Calculated properties

Within G0W0 from r2SCAN, Sr$_3$SbBO$_3$ (P6$_3$/mmc) (start: r²SCAN) is found to have a smallest direct quasiparticle gap from G0W0 on top of r2SCAN of 3.78 eV and an E$_g$,dir − E$_g$ (G0W0 on r2SCAN) of 0.05 eV.
Within G0W0 from r2SCAN, orthorhombic CaHfO$_3$ (Pnma) (start: r²SCAN) is found to have a smallest direct quasiparticle gap from G0W0 on top of r2SCAN of 6.92 eV and an E$_g$,dir − E$_g$ (G0W0 on r2SCAN) of 0.00 eV.
Within G0W0 from r2SCAN, Tl$_2$CaO$_2$ (R-3m) (start: r²SCAN) is found to have a smallest direct quasiparticle gap from G0W0 on top of r2SCAN of 2.72 eV and an E$_g$,dir − E$_g$ (G0W0 on r2SCAN) of 0.01 eV.
Within G0W0 from r2SCAN, YRhO$_3$ (Pnma) (start: r²SCAN) is found to have a smallest direct quasiparticle gap from G0W0 on top of r2SCAN of 2.12 eV and an E$_g$,dir − E$_g$ (G0W0 on r2SCAN) of 0.00 eV.
Within G0W0 from r2SCAN, 9R-SiC (start: r²SCAN) is found to have a smallest direct quasiparticle gap from G0W0 on top of r2SCAN of 4.83 eV and an E$_g$,dir − E$_g$ (G0W0 on r2SCAN) of 1.27 eV. When SiC (cubic, F-43m) is measured, the smallest direct gap is 6.0 eV (300 K).
MgLi₂SiTe₃Se (Pc) (start: r²SCAN) was studied in G0W0 from r2SCAN, where its smallest direct quasiparticle gap from G0W0 on top of r2SCAN equals 3.52 eV and its E$_g$,dir − E$_g$ (G0W0 on r2SCAN) equals 0.04 eV.
KGaO2 (Pbca) (start: r²SCAN) was studied in G0W0 from r2SCAN, where its smallest direct quasiparticle gap from G0W0 on top of r2SCAN equals 6.02 eV and its E$_g$,dir − E$_g$ (G0W0 on r2SCAN) equals 0.04 eV.
Zn$_3$SeS$_2$ (Imm2) (start: r²SCAN) was studied in G0W0 from r2SCAN, where its smallest direct quasiparticle gap from G0W0 on top of r2SCAN equals 3.27 eV and its E$_g$,dir − E$_g$ (G0W0 on r2SCAN) equals 0.00 eV.
Within G0W0 from r2SCAN, Mg$_6$ZnAlSbTe$_7$ (Pm) (start: r²SCAN) is found to have a smallest direct quasiparticle gap from G0W0 on top of r2SCAN of 3.13 eV and an E$_g$,dir − E$_g$ (G0W0 on r2SCAN) of 0.00 eV.
Within G0W0 from r2SCAN, TlLaTe2 (R-3m) (start: r²SCAN) is found to have a smallest direct quasiparticle gap from G0W0 on top of r2SCAN of 2.36 eV and an E$_g$,dir − E$_g$ (G0W0 on r2SCAN) of 0.81 eV.
KBiO$_3$ (R-3) (start: r²SCAN) was studied in G0W0 from r2SCAN, where its smallest direct quasiparticle gap from G0W0 on top of r2SCAN equals 3.31 eV and its E$_g$,dir − E$_g$ (G0W0 on r2SCAN) equals 0.16 eV.
LiYO2 (R-3m) was studied in G0W0 from r2SCAN, where its smallest direct quasiparticle gap from G0W0 on top of r2SCAN equals 5.70 eV and its E$_g$,dir − E$_g$ (G0W0 on r2SCAN) equals 0.11 eV.
Within G0W0 from r2SCAN, La$_2$O$_2$Te (I4/mmm) (start: r²SCAN) is found to have a smallest direct quasiparticle gap from G0W0 on top of r2SCAN of 3.93 eV and an E$_g$,dir − E$_g$ (G0W0 on r2SCAN) of 0.60 eV.
Within G0W0 from r2SCAN, In(SeO4)(OH) (P-1) (start: r²SCAN) is found to have a smallest direct quasiparticle gap from G0W0 on top of r2SCAN of 6.08 eV and an E$_g$,dir − E$_g$ (G0W0 on r2SCAN) of 0.00 eV.
Within G0W0 from r2SCAN, Na$_3$Be$_2$ZnP$_3$ (Cmcm) (start: r²SCAN) is found to have a smallest direct quasiparticle gap from G0W0 on top of r2SCAN of 2.71 eV and an E$_g$,dir − E$_g$ (G0W0 on r2SCAN) of 0.15 eV.
Within G0W0 from r2SCAN, AlGeTe (R-3m) (start: r²SCAN) is found to have a smallest direct quasiparticle gap from G0W0 on top of r2SCAN of 1.39 eV and an E$_g$,dir − E$_g$ (G0W0 on r2SCAN) of 0.00 eV.